hybrid DFT (HSE06) gives a complex of a substitutional Zn atom and Fe at an interstitial site in c-Si (charge -1, spin 3/2, about C3v symmetry, nucleus: Si with 4 Si at 2.35 to 2.39 Å and 1 Fe at 2.80 Å, 2.8 Å from the atom with the most spin, mean of 3 alike) (remark: the isotropic part lacks core polarization) an isotropic ²⁹Si hyperfine coupling a of -6.50 MHz and an axial ²⁹Si hyperfine coupling b (A∥ = a + 2b) of 0.85 MHz.
DD-PBE0 on HSE06 geometries gives Fe on Si's site in beta-Si3N4 in P63/m (charge +1, spin 5/2, about Cs symmetry, nucleus: Si with 4 N at 1.72 to 1.76 Å, 3.17 Å from the atom with the most spin) (remark: a state with opposed spins is lower; not HSE06's ground state; the isotropic part lacks core polarization) an isotropic ²⁹Si hyperfine coupling a of 4.30 MHz and an axial ²⁹Si hyperfine coupling b (A∥ = a + 2b) of -0.45 MHz.
r²SCAN on HSE06 geometries predicts that B on Si's site next to a vacancy of C in 4H-SiC in P63mc (4H polytype, charge 0, spin 1/2, on the hexagonal site of C and the quasi-cubic site of Si, about Cs symmetry, nucleus: Si with 3 C at 1.88 to 1.93 Å, 3.11 Å from the atom with the most spin, mean of 2 alike) (remark: the isotropic part lacks core polarization) has an isotropic ²⁹Si hyperfine coupling a of -60.3 MHz and an axial ²⁹Si hyperfine coupling b (A∥ = a + 2b) of -9.78 MHz.
DD-PBE0 on HSE06 geometries gives Fe at an interstitial site in alpha-quartz SiO2 in P3_221, trigonal (charge +2, spin 2, about C1 symmetry, nucleus: Si with 4 O at 1.58 to 1.67 Å, 2.85 Å from the atom with the most spin, mean of 2 alike) (remark: the isotropic part lacks core polarization) an isotropic ²⁹Si hyperfine coupling a of -0.51 MHz and an axial ²⁹Si hyperfine coupling b (A∥ = a + 2b) of -0.67 MHz.